* LaAuZnP2 in P3m1, on the lattice of LaAuZnAs2: r²SCAN lowest Γ-point phonon frequency excluding acoustic modes (imaginary reported as negative) 54.36 cm^-1
* LaTaO4 (lanthanum tantalum oxide) in I4_1/a: PBEsol lowest Γ-point phonon frequency excluding acoustic modes (imaginary reported as negative) 57.93 cm^-1
* Pt4S7Te in R3m, on the lattice of Mo4S7Te: r²SCAN lowest Γ-point phonon frequency excluding acoustic modes (imaginary reported as negative) 79.32 cm^-1
* Rb3NaAuICl2 in Pm: MACE-MPA-0+D3(BJ) (machine-learned potential) lowest Γ-point phonon frequency excluding acoustic modes (imaginary reported as negative) 29.52 cm^-1
* LaFBrI in R3m: BEEF-vdW lowest Γ-point phonon frequency excluding acoustic modes (imaginary reported as negative) 68.55 cm^-1
* Ti2RuSi2 (titanium ruthenium silicide) in Immm, under biaxial strain of +1.6% in the (001) plane: r²SCAN lowest Γ-point phonon frequency excluding acoustic modes (imaginary reported as negative) 148.4 cm^-1
* PdSe2 (palladium selenide) in P2_1/c, at 2 gigapascals: vdW-DF3-opt2 lowest Γ-point phonon frequency excluding acoustic modes (imaginary reported as negative) 54.35 cm^-1
* ordered Mg0.5Hg0.5O in R-3m: PET-OMAD-S (machine-learned potential) lowest Γ-point phonon frequency excluding acoustic modes (imaginary reported as negative) 121.2 cm^-1
* ordered Mg0.2Cd0.4Zn0.4O in Imm2: r²SCAN lowest Γ-point phonon frequency excluding acoustic modes (imaginary reported as negative) 49.59 cm^-1, lattice thermal conductivity at 300 K, averaged over x, y and z 13.52 W/m·K, orientation-averaged phonon thermal conductivity at 300 K for isotopically pure material 14.27 W/m·K
* Sc2AlN3 (scandium aluminum nitride) in I4/mmm, +1.5% uniaxial deformation along [001]: PET-MAD-S 1.6 (machine-learned potential) lowest Γ-point phonon frequency excluding acoustic modes (imaginary reported as negative) 112.7 cm^-1
* BaCa2SeO6 in R-3, ε_biax = +2% in the (0001) plane, all other strains zero: PBEsol lowest Γ-point phonon frequency excluding acoustic modes (imaginary reported as negative) 89.90 cm^-1, average ε_∞ 3.897, orientationally averaged refractive index in the long-wavelength limit 1.974, extraordinary minus ordinary refractive index -0.009
* ordered Ge0.3Si0.7 in Imm2, +1% uniaxial deformation along [010]: GFN1-xTB (tight binding) lowest Γ-point phonon frequency excluding acoustic modes (imaginary reported as negative) 69.37 cm^-1
* spinel CdIn2O4 in Fd-3m, +2.4% biaxial strain in the (111) plane, other dimensions held: PBEsol lowest Γ-point phonon frequency excluding acoustic modes (imaginary reported as negative) 84.42 cm^-1
* ScN (scandium nitride) in P6_3/mmc, lattice fixed to that of YN: PBEsol lowest Γ-point phonon frequency excluding acoustic modes (imaginary reported as negative) -197.7 cm^-1
* InGa6P4Sb3 in Cm: r²SCAN lowest Γ-point phonon frequency excluding acoustic modes (imaginary reported as negative) 39.69 cm^-1
* MgS (magnesium sulfide) in P6_3mc: PBEsol lowest Γ-point phonon frequency excluding acoustic modes (imaginary reported as negative) 17.50 cm^-1, average ε_∞ 4.144, orientationally averaged refractive index in the long-wavelength limit 2.036, extraordinary minus ordinary refractive index 0.003; vs observed: MgS (Fm-3m): refractive index 2.271 (at 589 nm, 298 K); MgS (rock-salt, Fm-3m): electronic permittivity 5.11